Simulation summary

[r2SCAN+rVV10] Rb3TlNp3S8 (R-3m): effective mass of electrons in the (001) plane = 13 mₑ
[r2SCAN+rVV10] TlInI2 (Amm2): effective electron mass in the a direction = 0.20 mₑ, electron effective mass along b = 0.24 mₑ, electron effective mass along [001] = 0.46 mₑ
[r2SCAN+rVV10] C16H13Cl2FN2OS (P-1): electron effective mass at 9° from [11̄0] = 10 mₑ, electron effective mass at 14° from [110] = 48 mₑ
[DFT (r2SCAN)] quartz-type gallium arsenate: effective mass of electrons in the (001) plane = 0.45 mₑ, electron effective mass along [001] = 0.41 mₑ